First-principles data

[mBEEF] VHf4TaC6 (P1): DOS within ~0.4 eV of EF = 0.305 states/eV per atom
[DFT (LDA)] CaAu10Cu2 (P-1), neutral Au vacancy (12-fold site), 26-atom cell: DOS within ~0.4 eV of EF = 0.282 states/eV per atom
[DD-r2SCANH] InGaAl2P4 (Amm2), Ti substituting for In, 1 in 4 (remark: doubtful): theoretical largest spacing between adjacent energy levels near the Fermi level = 1.367 eV
[DFT-r2SCAN] TaMoN (P4/nmm), Zr substituting for Ta, 1 in 8: DOS within ~0.4 eV of EF = 0.257 states/eV per atom
[BLYP] Li4Bi4Se3S (Cm) (remark: doubtful: it includes the strain energy of another functional's geometry): alloy formation enthalpy from the P21/m parent compounds LiBiS and LiBiSe = 0.785 meV/atom
[optPBE-vdW] Mg2AgInSe4 (Cm), Pb substituting for Ag, 1 out of 4 (remark: doubtful: it includes the strain energy of another functional's geometry): substitutional energy = 0.5 eV
[DFT-PBEsol] La5P4S (C2/m): DOS within ~0.4 eV of EF = 0.237 states/eV per atom
[DFT-r2SCAN] UCo3 (C2/m), Fe substituting for Co (site 1 of 3), 1 out of 27: DOS within ~0.4 eV of EF = 1.458 states/eV per atom
[DFT-r2SCAN] Cu2InSe2S (Cc), neutral Se vacancy (next to 3 Cu and 1 In), 36-atom cell: DOS within ~0.4 eV of EF = 0.418 states/eV per atom
[HSE06+D3(BJ)] Zr2SSeTe2 (Pm), isolated sheet, 2 ML: ionisation energy = 5.1 eV
[optPBE-vdW] BaInO3 (Pm-3m), neutral Ba vacancy, vs. pure elements, 35 atoms/cell (remark: doubtful: it includes the strain energy of another functional's geometry): formation enthalpy = 9.4 eV
[PBEsol+SOC] plutonium monoantimonide (Fm-3m), (001) surface, thickness t = 15.4 Å: DOS within ~0.2 eV of EF = 3.630 states/eV per atom, largest atomic spin magnetic moment = 4.699 μ_B, maximum on-site orbital magnetic moment (absolute value) = 3.034 μ_B